Crystal & Case & Theory & Remark & Lower limit of log10 r_uptake(Cu(111)) − log10 r_uptake(InGaZnO₄) at 150 °C & Lower limit of log10 r_uptake(Cu(111)) − log10 r_uptake(InGaZnO₄) at 250 °C & Lower limit of log10 r_uptake(Cu(111)) − log10 r_uptake(InGaZnO₄) at 350 °C & Upper bound on log10 of the uptake-rate ratio, Cu(111) to InGaZnO₄, at 150 °C & Upper bound on log10 of the uptake-rate ratio, Cu(111) to InGaZnO₄, at 250 °C & Upper bound on log10 of the uptake-rate ratio, Cu(111) to InGaZnO₄, at 350 °C \\
\hline
pair of bare Cu(111) and, as its reference, amorphous InGaZnO₄ with 6.9 OH/nm² & initial uptake of HfCl4 after the inhibitor (dimethylamino)trimethylsilane (100 Pa; a layer with a one-molecule gap in each cell wherever it stays), precursor at 10 Pa & transition-state theory on r²SCAN+rVV10 (no better than guessing on published processes) & this method missed its lab check on sticking probabilities; first steps on ideal surfaces, not a film's selectivity; one patch of a glass that a learned potential made; the limits are for a further step that takes 1 s or no time; the slab has a lower form; this approach missed its lab check on selectivity; uptake on InGaZnO4 is rough & -2.3 & -4.1 & -4.4 & 0.8 & 1.4 & 2.7 \\